DFT results

- SnTiPb2O6 in Fm-3m: DFT (LDA) (remark: doubtful) hole mass (harmonic mean over directions) 1.498 m_e
- SnZrS4 in P2/m: r2SCAN+D3(BJ) (remark: doubtful: the gap is so narrow that the bands may be inverted) hole mass (harmonic mean over directions) 0.641 m_e
- SnSiO4 in Fmmm: DFT-PBEsol (remark: doubtful) hole mass (harmonic mean over directions) 1.541 m_e
- PtS2 in P-3m1, two-dimensional crystal, 1 layer: LDA (VWN) (remark: doubtful) hole mass (harmonic mean over directions) 0.735 m_e